1. Al<sub>3</sub>RuTi<sub>2</sub> (I-4m2): DFT-PBEsol volume 15 Å³/atom
2. Al2S3 (Cc): PET-OMat-S (machine-learned potential) lowest optical phonon at the zone centre (negative if imaginary) 88.15 cm⁻¹
3. ordered MoS<sub>1.25</sub>Se<sub>0.75</sub> (Pm), +1.6% biaxial strain in (001), no Poisson relaxation: GFN1-xTB (tight binding) mean electron effective mass 0.81 m_e
4. Ta2Nb2C2TeS (Pmm2), +3% uniaxial strain along [010]: revPBE volume 15 Å³/atom
5. W2S3Se (P-6m2): PBE+D3(BJ) density 8.350 g/cm³, mean distance to the nearest neighbour 2.430 Å, lattice constant a 3.184 Å, lattice constant c 24.59 Å, mean distance from the W site to its 6 nearest neighbours 2.440 Å
6. PbSc2B2O7 (R32), -2% uniaxial strain along [0001]: PET-OMAD-S (machine-learned potential) volume 16 Å³/atom
7. Co<sub>3</sub>NaB (P6/mmm): DFT-PBE lattice constant a 5.170 Å, lattice constant c 5.025 Å
8. bcc iron (Im-3m): DFT-PBE elastic Debye temperature 475.8 K; vs measured: Debye temperature = 453 K (calorimetric, fit to whole heat capacity curve)
9. Na2FeO4 (Cmcm): DFT-PBE largest spin moment on one atom 1.180 μB
10. FeMg<sub>2</sub>ClBr<sub>5</sub> (P3m1): DFT (LDA) net magnetic moment 0.4 μB/atom
11. Al<sub>2</sub>GaSb<sub>2</sub>As (P3m1): DFT-PBE volume 28 Å³/atom
12. HfTaAlC (P-3m1), -1.2% uniaxial strain along [0001]: DFT-PBE mean transverse strain 0.295 %